DFT results

r2SCAN + Boltzmann transport with a constant mean free path gives BaPtGe₃ (space group I4mm, tetragonal) (r2SCAN structure) (remark: not checked against measurements) a relative resistivity change in a transverse magnetic field (orbital effect, averaged over three axes, B times mean free path of 100 T nm) of 1.5 %, a relative resistivity change in a transverse magnetic field (orbital effect, averaged over three axes, B times mean free path of 1000 T nm) of 40 %, a longitudinal Lorentz-force magnetoresistance Δρ/ρ_0 (three-axis mean, B × mean free path = 100 T nm) of 0.68 % and a longitudinal Lorentz-force magnetoresistance Δρ/ρ_0 (three-axis mean, B × mean free path = 1000 T nm) of 13 %.